bare Mo(110) surface relative to amorphous SiO2 with 4.1 OH nm⁻², initial uptake of MoO2Br2 after the inhibitor (dimethylamino)trimethylsilane (100 Pa; a layer with a one-molecule gap in each cell wherever it stays), gas-phase precursor at a pressure of 10 Pa
functional: transition-state theory on r2SCAN+rVV10 (no better than guessing on published processes)
remark: this method missed its lab check on sticking probabilities; first steps on ideal surfaces, not a film's selectivity; one patch of a glass that a learned potential made; the slab has a lower form; this approach missed its lab check on selectivity; uptake on Mo(110) may be too high
log10 of the uptake rate ratio of Mo(110) to SiO2 at 250 °C: 6.8